## MFM capacitor at V = 0 (film: Pca21 Hf0.5Zr0.5O2 (001), both electrodes: Mo (110)), 8 cation planes thick, ordered alloy, bcc Mo strained to fit the film, abrupt single-domain model, polarization counted from cubic fluorite, with Nb in place of all the outermost cations and 1/2 O added for each outermost cation at its top interface, polarized toward the top interface
LDA on r²SCAN+rVV10 geometries results
remark: not checked against measurements
shift of the top interface's electron barrier from the stoichiometric interface's: 0.26 eV

## MFM capacitor at V = 0 (film: Pca21 ZrO2 (001), both electrodes: Mo (110)), 8 cation planes thick, bcc Mo strained to fit the film, abrupt single-domain model, polarization counted from cubic fluorite, with 1/2 O added for each outermost cation at its top interface, polarized toward the top interface
LDA on r²SCAN+rVV10 geometries results
remark: not checked against measurements
shift of the top interface's electron barrier from the stoichiometric interface's: 0.00 eV

## a shorted capacitor of polar (Pca21) Hf0.5Zr0.5O2 (001) between O-ended RuO2(100) electrodes, 8 cation planes thick, ordered alloy, rutile RuO2 strained to fit the film, abrupt single-domain model, polarization counted from cubic fluorite, with 1/2 O added for each outermost cation at its top interface, polarized toward the top interface
LDA on r²SCAN+rVV10 geometries results
remark: not checked against measurements; sensitive to spin in the reference capacitor; the reference film became distorted at an interface
shift of the top interface's electron barrier from the stoichiometric interface's: 1.79 eV

## orthorhombic (Pca2_1) Hf0.5Zr0.5O2(001) ferroelectric capacitor with Ti-terminated TiN(111) electrodes at zero bias, 8 cation layers thick, ordered alloy, rock-salt TiN strained to match the film, abrupt interfaces, single domain, polarization referenced to cubic fluorite, 1/2 extra O per outermost cation at the top interface, polarization pointing toward that interface
RPBE on r²SCAN+rVV10 geometries results
remark: not checked against measurements; electrons in the film probably pin an interface's barrier; the reference film became distorted at an interface
shift of the top interface's electron barrier from the stoichiometric interface's: 0.10 eV

## a shorted capacitor of polar (Pca21) ZrO2 (001) between W(110) electrodes, 8 cation planes thick, bcc W strained to fit the film, abrupt single-domain model, polarization counted from cubic fluorite, with 1/2 N added for each outermost cation at its top interface, polarized toward the top interface
TASK on r²SCAN+rVV10 geometries results
remark: not checked against measurements
shift of the top interface's electron barrier from the stoichiometric interface's: -0.50 eV

## a shorted capacitor of tetragonal (P4mm) BaTiO3 (001) between SrO-ended SrRuO3(001) electrodes, 17 cation planes thick, ending in TiO2, cubic perovskite SrRuO3 strained to fit the film, abrupt single-domain model, with Al in place of all the outermost cations at its top interface, polarized toward the top interface, reached by spontaneous reversal from the opposite polarity
LDA on r²SCAN+rVV10 geometries results
remark: not checked against measurements; sensitive to spin
shift of the top interface's electron barrier from the stoichiometric interface's (with the stoichiometric capacitor polarized the opposite way): 0.14 eV

## w-AlN(0001) capacitor (Pt(111) electrodes, shorted, V = 0), 8 cation planes thick, fcc Pt strained to fit the film, abrupt single-domain model, with 1/3 N removed and 1/3 O added for each outermost cation at its top interface, polarized away from the top interface
TASK on r²SCAN+rVV10 geometries results
remark: not checked against measurements; an electrode reconstructed; an electrode reconstructed in the reference capacitor
shift of the top interface's electron barrier from the stoichiometric interface's: -0.09 eV

## MFM capacitor at V = 0 (film: Pca21 HfO2 (001), both electrodes: W (110)), 8 cation planes thick, bcc W strained to fit the film, abrupt single-domain model, polarization counted from cubic fluorite, with 1/2 O removed and 1/2 N added for each outermost cation at its top interface, polarized away from the top interface
TASK on r²SCAN+rVV10 geometries results
remark: not checked against measurements
shift of the top interface's electron barrier from the stoichiometric interface's: -0.07 eV